B2GP-PLYP-D3(BJ)//ωB97X-D3(BJ) run on polar dissociation InOBr + e⁻ → Br⁻ + InO⁺ (weakly associated fragments) + e⁻ in the gas phase (remark: not checked against measurements) finished: thermochemical threshold at 0 K = 8.44 eV